Computed values

At the rev-vdW-DF2 level, the reaction Mo(N(CH3)2)* → Mo(CH3NCH2)* + H* on Mo/Si-terminated tetragonal MoSi2(110) (remark: this method puts whole depositions too far uphill) shows a ΔE_rxn (species adsorbed separately) of 0.27 eV.
According to PBE0-D3(BJ)/SMD//B3LYP-D4 with no outer waters, the aqueous equilibrium [Zr(OH)4(H2O)2] + C7H6O3 ⇌ [Zr(C7H5O3)(OH)3(H2O)2] + H2O (ligand, in any protonation state: salicylate) (remark: not checked against measurements, and ωB97M-V/SMD's mean absolute error on binding constants is 9.3 log units) has a log10 equilibrium constant (25 °C) of 6.7.
According to PBEsol on rescaled r2SCAN geometries, the substitutional-interstitial Ti-N pair (Ti on the Rh site) in Rh (Fm-3m) (108-site supercell) (remark: not checked against measurements; the interaction reaches far, so further shells and periodic images may matter; only an order of magnitude, with no vibrational entropy) has a log10 of the equilibrium association constant K = [XY]/([X][Y]) in dilute solution at 100 °C (pair and free-solute concentrations per host atom) of 6.3 and a log10 of the equilibrium association constant K = [XY]/([X][Y]) in dilute solution at 400 °C (pair and free-solute concentrations per host atom) of 3.8.
According to DLPNO-CCSD(T)/CBS//B3LYP-D4 plus ωB97M-V/SMD solvation, H3O⁺-promoted hydrolysis of the Si–F bond of Si(OH)3-F in aqueous acid (1 further explicit water, etchant at 1 mol/L, associative path) (remark: this method missed its lab check; with so few waters the barrier may be far off) has a ΔG‡ at 25 °C (maximum rise in G from the reactants or any prior minimum) of 117.7 kJ/mol and a per-bond log10 TST rate (rate in s⁻¹) for 1 M etchant at T = 25 °C of -7.8.
At the r2SCAN level, a Zn atom (bonded to 4 O; 2.50 Å from the defect) at interstitial H (charge -1; as a hydroxyl; nearest metals Zn at 2.2 Å, Zn at 2.4 Å, Zn at 2.5 Å, Zn at 2.5 Å and Zn at 2.6 Å) in a-InZnO (In:Zn = 1:3) (remark: not checked against measurements; a learned potential made the glass; it may ionize in a larger cell; metals trap two of the electrons, and in HSE06 such forms are almost never as stable as charge +1; without the cell's charged background, about 0.2 eV higher per unit of positive charge; with the core hole its sign may differ) shows an initial-state Zn 1s core-level shift (CLS) from the mean Zn binding energy in the defect-free film of -0.38 eV and an initial-state Zn 1s core-level shift (CLS) from the same atom's binding energy in the pristine structure of -0.50 eV.
At the r2SCAN level, O-doped 4H-SiC (P6₃mc, 1.56% of C sites substituted, 7.6×10²⁰ cm⁻³) (periodic array of neutral dopants, site beside 4 Si (quasi-cubic), at the undoped r2SCAN lattice, site symmetry m) (remark: not checked against measurements; another form is close in energy, and other methods may prefer it) shows a stress-free strain along c of 0.142 %, a relative linear expansion perpendicular to c expected on cell optimization of 0.036 %, a linear lattice strain per unit dopant concentration of 0.94 Å3 and a calculated strain-induced band-gap shift (dopant lattice strain only) of -0.005 eV.
According to LDA, polar orthorhombic (Pca21) Hf0.5Zr0.5O2 with Sr on 3.12% of the cation sites and compensating vacancies on 1.56% of the O sites ((111) film at +1% biaxial strain, one quasi-random Zr16Hf15SrO63 cell, uniform polarization reversal through the tetragonal structure) (remark: the same calculation in r2SCAN+rVV10 missed its lab check; real films switch at far lower fields) has an intrinsic coercive field from the maximum slope of the switching path, forward of 9.3 MV/cm and an intrinsic coercive field for backward switching, from the steepest slope of the energy path of 6.8 MV/cm.
At the BEEF-vdW on rescaled rev-vdW-DF2 geometries level, I in place of one Ni atom 5.0 Å below the Ni/Si-terminated NiSi(010) surface (axes b < a < c) (remark: the same calculation in rev-vdW-DF2 missed its lab check on pure metals; metastable, as a structure with a displaced host atom lies lower) shows a formation energy of substitutional I on the Ni site, with μ_I from gas-phase HI − ½ H2 and μ_Ni from ferromagnetic bulk Ni of 6.26 eV.
According to r2SCAN, a regular Zn atom (as a self-trapping site) near the interface of amorphous HfO2 on amorphous InGaZn4O7 (4.4 Å into the amorphous InGaZn4O7 from interface 2, at a site bonded to 4 O) (remark: one site in one model; shallow levels aren't counted) has a charge state stable throughout the band gap of amorphous InGaZn4O7 of 0.00 e.
According to HSE06, a silicon-on-hafnium substitution paired with interstitial oxygen in ordered Hf0.5Zr0.5O2 (Pc) (polar orthorhombic phase, Hf and Zr in alternate (001) planes, charge +1, spin 1/2, about C1 symmetry, nucleus: Si with 6 O at 1.73 to 1.88 Å, part of the defect, 1.83 Å from the atom with the most spin) (remark: this charge is never the stable one; the isotropic part lacks core polarization) has an eigenvalue of A(²⁹Si) closest to zero of 14.4 MHz, a ²⁹Si A-tensor principal component of second-largest magnitude of 16.0 MHz and a ²⁹Si HF tensor principal value A_ii (largest in magnitude) of 16.4 MHz.
According to LDA, zinc blende GaN with As on 4.17% of the anion sites (stress-free, Ga48N46As2 cell) (remark: not checked against measurements) has an energy referenced to the wurtzite polymorph of 12.5 meV per formula unit.
According to ωB97M-V/SMD//B3LYP-D4, the wet-etch step in which H2SO4 in water breaks the In-O bond of the In2O3 cluster model In(OH)2(H2O)-OIn(OH)2(H2O) (3 further explicit waters, etchant at 1 mol/L, its parts already together, a path on which the metal first binds the new group) (remark: this method missed its lab check; the change with temperature is unreliable; the metal has fewer neighbors than in many solids, so may react far more easily than its film; the metal may hold too few waters; ωB97M-V's barriers on metals are below measured ones; forms with a further bridge, which can be much lower, were left out) has a ΔG‡ at 80 °C (maximum rise in G from the reactants or any prior minimum) of 53.2 kJ/mol, a log10 of the pseudo-first-order Eyring rate constant per bond in s⁻¹ at 80 °C and 1 mol/L preassociated etchant of 5.0, a ΔG‡ at 160 °C (maximum rise in G from the reactants or any prior minimum) of 53.7 kJ/mol and a log10 of the pseudo-first-order Eyring rate constant per bond in s⁻¹ at 160 °C and 1 mol/L preassociated etchant of 6.5.
At the r2SCAN+rVV10 level, the reaction O-SnMe(NMe2)2* + O3 → O-Sn(NMe2)2(OOOMe)* (oxidant's insertion; following O-H* + SnMe(NMe2)3 → O-SnMe(NMe2)2* + HNMe2; the grafted Sn is bonded to one O of the surface) on α-cristobalite SiO2(101) terminated by 4.9 non-geminal single silanol groups per nm² (1.63 nm² cell) (remark: a structure isn't fully relaxed; its electronic state is in doubt) shows a d(Sn–O) at the TS (bond formed) of 2.20 angstrom, a d(C–O) at the TS (bond formed) of 2.71 angstrom, a d(Sn–C) at the TS (bond cleaved) of 2.45 angstrom and a lower bound on the imaginary vibrational wavenumber of the transition state of 215 cm-1.
At the DD-PBE0 on HSE06 geometries level, a cobalt-on-zirconium substitution in monoclinic ZrO2 (charge 0, spin 5/2, about C1 symmetry, nucleus: O with 1 Co at 1.84 Å and 2 Zr at 2.11 to 2.18 Å, 1.84 Å from the atom with the most spin) shows a ¹⁷O hyperfine coupling (A_xx + A_yy + A_zz)/3 of -16.9 MHz, a uniaxial hyperfine constant b of the oxygen-17 nucleus (A∥ = a + 2b) of 3.49 MHz, a ¹⁷O NQCC of -1.63 MHz and an integrated spin magnetization in the atom's Voronoi volume of 0.327 electrons.
According to r2SCAN, an O atom (bonded to 2 In and 2 Zn at 2.00 to 2.33 Å) in amorphous In-Ga-Zn oxide (In:Ga:Zn = 1:2:1) (defect-free, quenched sample 6) (remark: such values missed their lab check; a learned potential made the glass) has a ¹⁷O C_Q of 1.65 MHz and a quadrupole asymmetry parameter η of 0.82.
According to HSE06 on r2SCAN geometries, an O atom (neighbours Zn at 1.90 Å (which has 4 O), Zn at 1.91 Å (3 O), Zn at 1.94 Å (4 O), Zn at 2.07 Å (4 O); 3.23 Å from the defect) at an O vacancy holding two H (charge 0; as two H on metals; the missing O was bonded to 1 Ga and 3 Zn; nearest metals Ga at 1.8 Å, Zn at 2.0 Å, Zn at 2.7 Å, Zn at 2.8 Å and Zn at 3.1 Å) in a-GaZnO (Ga:Zn = 1:5) (remark: such values missed their lab check; a learned potential made the glass) has a ¹⁷O C_Q of -1.38 MHz and a quadrupole asymmetry parameter η of 0.48.